Computed values

Fe6LiGe3Si (R3m), -3.6% uniaxial strain parallel to [0001] by DFT-PBEsol (remark: doubtful: it includes the strain energy of another functional's geometry) -> E_strain -0.482 meV per atom
ZnPtIn (Imma), +2.4% uniaxial strain parallel to [001] by PET-OMat-S (machine-learned potential) -> E_strain 2.806 meV per atom, axial stress under uniaxial loading (tensile positive) 1.562 GPa
ordered Ge0.75Si0.25 (R3m), under biaxial strain of +2.4% in the (11-20) plane by Tersoff (force field) -> E_strain 13.76 meV per atom, average in-plane normal stress (+ tensile, − compressive) 4.014 GPa
CuTi (P-6m2), (0001)-plane biaxial strain: -2.4%, cell clamped out of plane by EAM (force field) (remark: doubtful: it relaxed to a cell whose proportions differ from the given one's by over 8%) -> E_strain 13.39 meV per atom, average in-plane normal stress (+ tensile, − compressive) -6.271 GPa
Al3Cu3Co (R3m), under biaxial strain of +1.2% in the (0001) plane by MACE-MPA-0 (machine-learned potential) -> E_strain 2.325 meV per atom, average in-plane normal stress (+ tensile, − compressive) 2.325 GPa
ScHf3 (P63/mmc), -1.6% uniaxial strain along [0001] by PET-OMAD-S (machine-learned potential) -> E_strain 2.388 meV per atom, axial stress under uniaxial loading (tensile positive) -2.071 GPa
Pb3ZrTi2O9 (P4mm), -1.5% biaxial strain in the (001) plane by SevenNet-l3i5 (machine-learned potential) (remark: doubtful: it relaxed to a cell whose proportions differ from the given one's by over 8%) -> E_strain 2.377 meV per atom, average in-plane normal stress (+ tensile, − compressive) -1.822 GPa
ordered PtGe0.5Si0.5 (Pmn21), (010)-plane biaxial strain: +2%, cell clamped out of plane by DFT-PBE (remark: doubtful: it includes the strain energy of another functional's geometry) -> E_strain -9.727 meV per atom